Calculated properties

gaseous BCl2(NC4H8), name: dichloro(pyrrolidino)borane by B2GP-PLYP-D3(BJ)//ωB97X-D3(BJ) (remark: not checked against measurements) → IP_ad 8.85 eV
gaseous YCl(OtBu), name: (tert-butoxo)chloroyttrium by ωB97M-V//ωB97X-D3(BJ) (remark: not checked against measurements) → IP_ad 5.82 eV
gaseous AsMe2(NiPr2), name: (diisopropylamino)dimethylarsine by PBE0-D3(BJ)//ωB97X-D3(BJ) (remark: not checked against measurements; the ion is at best metastable) → IP_ad 6.92 eV
gaseous WF5(NiPr2), name: (diisopropylamido)pentafluorotungsten by r2SCAN-D4//ωB97X-D3(BJ) (remark: not checked against measurements; the ion is at best metastable) → IP_ad 8.63 eV
gaseous CoH(cod), name: (1,5-cyclooctadiene)hydridocobalt by ωB97M-V//ωB97X-D3(BJ) (remark: not checked against measurements; a ground state's spin is unsure; spin-contaminated) → adiabatic IP (cation undergoes rearrangement) 6.34 eV, adiabatic electron affinity (AEA) 0.44 eV